Computed values

Pd3CuGa (Cmcm) was studied in r2SCAN, where its interband ε<sub>2</sub> at 0.5 eV equals 62, its interband ε<sub>2</sub> at 0.75 eV equals 45, its interband ε<sub>2</sub> at 1 eV equals 34, its interband ε<sub>2</sub> at 1.25 eV equals 25, its interband ε<sub>2</sub> at 1.5 eV equals 18 and its interband ε<sub>2</sub> at 2 eV equals 14.
Within r2SCAN, GeIrSn<sub>2</sub>Sr (I4mm, No. 107) is found to have an interband ε<sub>2</sub> at 0.5 eV of 35, an interband ε<sub>2</sub> at 0.75 eV of 29, an interband ε<sub>2</sub> at 1 eV of 31, an interband ε<sub>2</sub> at 1.25 eV of 39, an interband ε<sub>2</sub> at 1.5 eV of 28 and an interband ε<sub>2</sub> at 2 eV of 17.
Au<sub>3</sub>Cu<sub>3</sub>Pt<sub>2</sub> (Immm, No. 71) was studied in r2SCAN, where its interband ε<sub>2</sub> at 0.5 eV equals 74, its interband ε<sub>2</sub> at 0.75 eV equals 36, its interband ε<sub>2</sub> at 1 eV equals 26, its interband ε<sub>2</sub> at 1.25 eV equals 24, its interband ε<sub>2</sub> at 1.5 eV equals 21 and its interband ε<sub>2</sub> at 2 eV equals 16.
Ag<sub>2</sub>Mg<sub>5</sub>Pd (Pbam, No. 55) was studied in r2SCAN, where its interband ε<sub>2</sub> at 3 eV equals 5.5 and its interband ε<sub>2</sub> at 5 eV equals 2.0.